reaction RuO₄* → RuO₃* + O* on Ru/Si-terminated CsCl-type RuSi(110) precovered with 6.2 Cl per nm², in-plane cell area 0.97 nm² | harmonic transition-state theory on r2SCAN+rVV10//rev-vdW-DF2 (remark: the same calculation in rev-vdW-DF2 missed its lab check on clean surfaces' barriers; the saddle has no imaginary mode on a rigid slab; the surface itself rearranges; the layer rearranges into a higher form than its reference, and a lower one may exist; the search may have missed a lower arrangement of the layer; may be too fast, as any rise to the separated fragments isn't counted) | log10(reaction probability per collision from the gas) at 300 °C, site blocking by the layer ignored 0.0